| formula | space group | theory | remark | ΔH_f [eV per atom] | measured |
|---|---|---|---|---|---|
| Cs2CdSnI6 | Fm-3m | r2SCAN | - | -1.2 | - |
| ZrVAs | I4/mmm | SevenNet-l3i5 (machine-learned potential) | - | -0.8 | - |
| TlCdSbCl6 | P312 | PBEsol | - | -1.0 | - |
| B20 AlPd | - | RPA@r2SCAN | - | -0.9 | AlPd (phase not stated): formation enthalpy -180 kJ/mol, or -0.95 eV/atom |
| ZnNi2Sc2 | Immm, No. 71 | HSE06 | doubtful: it includes the strain energy of another functional's geometry | -0.5 | - |
| NbMo | Imma | HSE06 | - | -0.1 | - |
| SnAg4Au | C2/m, No. 12 | WC | doubtful: it includes the strain energy of another functional's geometry | 0.0 | - |
| NbGaBa2O6 | Fm-3m, No. 225 | HSE06 | doubtful: it includes the strain energy of another functional's geometry | -2.8 | - |